DFT results

C at the Σ3 [1-10] symmetric tilt grain boundary with (111) boundary plane in bcc Mo, interstitial, 2.91 solute atoms/nm² by PBEsol + Landauer transport (remark: the same calculation in r2SCAN missed its lab check on pure metals' clean boundaries; may not be converged) -> additional specific resistance due to the solute 0.054 fΩ m², resistance–area product (RA) 0.827 fΩ m², 1 − T̄ (T̄ = mean electron transmission probability) 50.9 %, areal Landauer conductance 0.6153 ×10¹⁵ S/m²
SiO2 (amorphous, dried, strained and exposed Si, free OH: 1.4/nm²), O atom (bonded to C, and to Si of the surface) of intact adsorbed acetylacetone (enol), surface concentration Γ = 0.69 nm⁻² by PBEsol ΔSCF on r²SCAN+rVV10 geometries (remark: not checked against measurements; one small patch, and a learned potential made the glass; the surface is metastable, as it has a lower form; at best metastable, as a reacted form is lower) -> core-level shift (CLS) of O 1s with respect to O bound to C in the free acetylacetone molecule 1.49 eV
Si-terminated PtSi(011) slab (axes b < a < c) carrying adsorbed HN(CH3)2 by optB88-vdW//rev-vdW-DF2 (remark: the same calculation in rev-vdW-DF2 missed its lab check) -> surface binding energy of the adsorbate, Eb (negative if bound) -1.68 eV, formation energy w.r.t. CH4(g) + NH3(g) + H2(g) 0.20 eV
F-covered Al(100) at a coverage of 25.1 F atoms/nm², starting from the clean surface, removal of one surface atom as Al(g), surface area of 1.27 nm² per cell by rev-vdW-DF2//r²SCAN+rVV10 (remark: not checked against measurements; a rebuilt layer, which a real surface needn't reach; an upper bound) -> minimum removal energy over the sites sampled, any ligands coming from the surface 3.99 eV